PBEsol gives the band of the O-H stretch of OH bonded to La and Si (one mode per cell) at the reacting site before the step La-O-H* + HfCl4 → La-O-HfCl3* + HCl (earlier: LaCp3 binds at O-H and loses Cp as CpH, then H2O replaces the grafted group's Cp with OH, releasing CpH (twice)) on α-cristobalite SiO2(101) with 4.9 single silanols per nm² (1.6 nm² cell) (remark: not checked against measurements; other bonds also changed, which the equation doesn't show; rough, from few k-points) a total in-plane IR intensity per cell (both components added) of 390 km/mol.